DFT results

Si(100)-(2×1), with one OH and one H on each dimer, and every OH on the same side of the row, surface Si atom (bonded to H and 2 Si, and to O of the adsorbate; 1.5 Å below the adsorbate-free surface's top heavy atom) beside reacted SO2 (inserted into a surface Si-Si bond), coverage 0.85 per nm² by r2SCAN ΔSCF on r2SCAN+rVV10 geometries (remark: its lab check passed, but had no case like this; the surface is metastable, as it has a lower form; other products may be lower) → Si 2p3/2 binding energy (referenced to the vacuum level of the adsorbate-free surface, calibrated to one measured line) 104.72 eV, Si 2p3/2 binding energy shift relative to the substrate peak 1.15 eV, initial-state Si 2p3/2 chemical shift referenced to the substrate signal 0.58 eV, ΔBE_final(Si 2p3/2) vs. substrate peak 0.57 eV